W2RuCu (space group Cmmm), same cell size and shape as W2RuPt
functional: LDA (VWN)
remark: doubtful
average Fermi velocity: 4.518 10⁵ m/s

Sn2AsS (space group R-3m)
functional: optB86b-vdW
remark: doubtful
average Fermi velocity: 6.731 10⁵ m/s

TaAgGa2 (space group P4/mmm)
functional: GGA-PBEsol
remark: doubtful
average Fermi velocity: 6.222 10⁵ m/s

In2Al (space group P4/mmm)
functional: AM05
remark: doubtful
average Fermi velocity: 9.904 10⁵ m/s

LaIr (space group R-3m)
functional: HSEsol
remark: doubtful
average Fermi velocity: 2.942 10⁵ m/s

Hf2RhNi (space group P4/mmm)
functional: LDA
remark: doubtful
average Fermi velocity: 4.013 10⁵ m/s

SrZn2In (space group F-43m), same cell size and shape as SrMg2In
functional: r²SCAN
remark: doubtful
average Fermi velocity: 8.507 10⁵ m/s

LaY2Sn (space group P4/mmm)
functional: r²SCAN
remark: doubtful
average Fermi velocity: 2.927 10⁵ m/s